DFT results

Crystal  Symmetry  System  experiment  Theory  Remark  Result
YPt$_2$Al$_3$  P6/mmm, no. 191  Cd substitutional on Al (Cd$_{Al}$), 1 out of 18  -  DFT-r2SCAN  -  lattice constant a 5.384 Å; lattice constant c 4.197 Å; mean distance from the doped site to its 8 nearest neighbours 2.736 Å; change in volume per atom 0.939 %
HfTi2V2N5  I4/mmm  (001) surface, 10.6 Å film  -  r²SCAN+SOC  -  work function 3.1 eV
Mg5AuZn2  I4/mcm  -  -  rVV10  -  density of states within about 0.4 eV of the Fermi level 0.310 states/eV per atom
(10-10)-oriented Ti$_6$ZnTe$_2$ surface  P-62m, no. 189  thickness t = 18.3 Å  -  r²SCAN+rVV10+SOC  -  work function 3.7 eV
W$_3$MoGe$_4$Si$_4$  P4mm, no. 99  neutral vacancy on the Ge sublattice (V$_{Ge}$) (next to 1 Mo, 5 Si and 4 W), 48-atom supercell, referenced to the pure elements  -  r²SCAN+SOC  doubtful: it includes the strain energy of another functional's geometry  formation energy 1.6 eV
(1 0 1)-oriented Sr$_3$Ga$_2$O$_6$ surface  I4/mmm, no. 139  thickness t = 7.6 Å  -  DFT-HSE06  -  mean distance to the nearest neighbour 2.060 Å; distance between the film's outermost nuclei 7.186 Å; shortest distance between two atoms 1.821 Å
aluminium niobate  I4$_1$md, no. 109  Ge substitutional on Al (Ge$_{Al}$), 1 out of 6  -  DFT-r2SCAN  -  substitution energy 4.9 eV
Ti$_2$NbAl$_9$  I4/mmm, no. 139  neutral Al-on-Nb antisite (Al$_{Nb}$), 48 atoms per supercell  -  v2-sregTM  -  density of states within about 0.4 eV of the Fermi level 0.329 states/eV per atom
(0 1 0)-oriented NbW surface  Cmmm, no. 65  thickness t = 11.3 Å  -  SevenNet-0 (machine-learned potential)  -  surface energy 2.7 J/m2
In$_3$Cu$_2$Co$_2$Sb$_3$  P3m1, no. 156  -  -  DFT-r2SCAN  -  lattice constant a 4.160 Å; lattice constant c 12.88 Å
ScAgTe$_2$  P-42$_1$m, no. 113  -  -  DFT-r2SCAN  -  formation energy -0.9 eV/atom
LaRu2Sb2  I4/mmm  (101) surface, 4.1 Å film  -  N12  -  work function 4.1 eV
(1 1 0)-oriented tantalum diboride surface  I4$_1$/amd, no. 141  thickness t = 11.2 Å  bulk TaB2 (P6/mmm): band gap = 0 eV (metallic, no gap)  DFT-HSE06  -  calculated band gap 0.0 eV
Ba2Sr3Au2O8  Fmm2  -  -  DFT-r2SCAN  -  formation energy -2.2 eV/atom
Al$_2$Si$_2$S$_3$O$_3$  P1, no. 1  -  -  DFT-r2SCAN  -  volume 14 Å³/atom
(1 1 0)-oriented Sc$_5$Ag$_4$Zn surface  P4/mmm, no. 123  thickness t = 7.2 Å  -  DFT-r2SCAN  -  surface energy 1.3 J/m2